(01-12)-oriented V3N2 surface in R-3c, no. 167
functional: r2SCAN
surface energy γ: 2.30 J/m2